- Sr$_{2}$ZnPAs(100) in Cmc2$_{1}$, 4.2 Å thin film: HISS ionization energy 3.18 eV
- tantalum nitride (TaN) in P$\bar{6}$2m: r2SCAN lattice constant a 5.201 Å, lattice constant c 2.910 Å; vs measured: a = 5.185, c = 2.908 Å (ε, hexagonal, powder, Debye-Scherrer X-ray diffraction)
- Cu2CdSiS4 in Pmn21, Pt substituting for Si, 1 in 4: r2SCAN+rVV10 substitution energy 3.05 eV
- Rh$_{2}$PtCuAl$_{8}$ in C222, neutral antisite Al on the Cu sublattice (AlCu), calculated in a cell of 48 atoms: HSE06 density of states within about 0.4 eV of the Fermi level 0.341 states/eV per atom
- CrCuAl in P4/nmm, Ga dopant on an Al site (GaAl), sublattice concentration 1/8: WC (remark: doubtful: it includes the strain energy of another functional's geometry) substitution energy 0.33 eV
- In$_{2}$Al$_{2}$As$_{3}$Sb in P3m1, S dopant on a Sb site (SSb), sublattice concentration 1/4: PBEsol substitution energy -0.56 eV
- Y$_{3}$NiSn$_{5}$(10$\bar{1}$0) in P$\bar{6}$2m, 13.3 Å thin film: HSE06 calculated band gap 0.00 eV
- Y$_{2}$GaSi$_{2}$ in P4/mbm, Sn dopant on a Ga site (SnGa), sublattice concentration 1/6: MS-PBEl (remark: doubtful: it includes the strain energy of another functional's geometry) substitution energy 0.11 eV